ZrMo3S7Cl [P1], middle pair by HSE06+D3(BJ) (remark: doubtful: it includes the strain energy of another functional's geometry) -> pair interaction energy E_int (negative values indicate attraction) 0.448 eV
vacancy-ordered double perovskite Rb2SnBr6 [Fm-3m] by DFT (PBEsol) -> atomic volume 33.4 Å³ per atom
PbN3Br [No. 11] by DFT (r2SCAN) -> average electron effective mass 1.06 mₑ
AlPd11Sn4 [Ama2], far pair by DFT (r2SCAN) -> closest separation of the Al atom pair 4.987 Å
RhPt4Al5 [No. 83], (101) slab, 11.3 Å film by hybrid DFT (HSE06) -> theoretical bandgap 0.00 eV
La3Cu3Bi4 [No. 220] by DFT (LDA) -> theoretical largest spacing between adjacent energy levels near the Fermi level 0.260 eV, theoretical electronic gap between occupied and empty levels 0.260 eV
CaIrIn2 [No. 63], (001) slab, 8.0 Å film by DFT (PBEsol) -> density of states N(E) averaged over approximately E_F ± 0.2 eV 0.519 states/eV per atom
La2Ir2Ni [No. 12], Co_Ir defect, 1 in 12 by r²SCAN+rVV10 -> density of states N(E) averaged over approximately E_F ± 0.4 eV 0.629 states/eV per atom